Simulation summary

With r²SCAN+D3(BJ), we obtain for a sulfur-for-selenium substitution (S_Se) (next to 3 Ta) in Se4 Ta1 Zr1 (P-3m1, #164) (1 in 16) a ΔE_sub of -0.41 eV.

Calculations on a sulfur-for-carbon substitution (S_C) in C1 Mo1 V1 (Pca2_1, #29) (1 in 8) with PET-MAD-S 1.6 (machine-learned potential) yield a ΔE_sub of 0.89 eV.

Calculations on Mn substituting for Te (4-fold site) in Ga2Te5 (I4/m) (1 in 20) with DFT (LDA) (remark: doubtful: it includes the strain energy of another functional's geometry) yield a ΔE_sub of 1.01 eV.

Calculations on a cobalt-for-germanium substitution (Co_Ge) in Cu2 Ge1 Te4 Zn1 (I-42m, #121) (1 in 4) with DFT-PBEsol (remark: doubtful) yield a ΔE_sub of 0.78 eV.

With DFT-HSE06, we obtain for a hafnium-for-vanadium substitution (Hf_V) in Ge1 Si1 Ti2 V2 (P4mm, #99) (1 in 8) a ΔE_sub of 1.21 eV.

With SevenNet-l3i5 (machine-learned potential), we obtain for a manganese-for-nickel substitution (Mn_Ni) in In2 Ni1 Y1 (Cmcm, #63) (1 in 8) a ΔE_sub of 1.07 eV.

Calculations on an arsenic-for-selenium substitution (As_Se) (site 3 of 3) in ordered InSe0.75S0.25 (P6_3mc, #186) (1 in 18) with DFT (LDA) (remark: doubtful: it includes the strain energy of another functional's geometry) yield a ΔE_sub of 1.61 eV.

With DFT-PBEsol, we obtain for an indium-for-gold substitution (In_Au) (next to 9 Au, 1 La and 4 Zn) in Au7 La1 Zn5 (C2, #5) (1 in 14) a ΔE_sub of 0.00 eV.

With DFT-HSE06, we obtain for a phosphorus-for-nitrogen substitution (P_N) (site 2 of 2) in In1 N3 Zr4 (P6_3/mmc, #194) (1 in 18) a ΔE_sub of 2.22 eV.

With PET-MAD-S 1.6 (machine-learned potential), we obtain for an antimony-for-germanium substitution (Sb_Ge) (5-fold site) in Al1 Cu4 Ge3 Y2 (C222, #21) (1 in 9) a ΔE_sub of 0.18 eV.

Calculations on P substituting for Te in Cd3HgSe2Te2 (Amm2) (1 in 8) with DFT-HSE06 (remark: doubtful: it includes the strain energy of another functional's geometry) yield a ΔE_sub of 1.99 eV.

Calculations on a hafnium-for-scandium substitution (Hf_Sc) in In1 Ru1 Sc1 Zr1 (P4mm, #99) (1 in 8) with DFT-r2SCAN yield a ΔE_sub of 0.54 eV.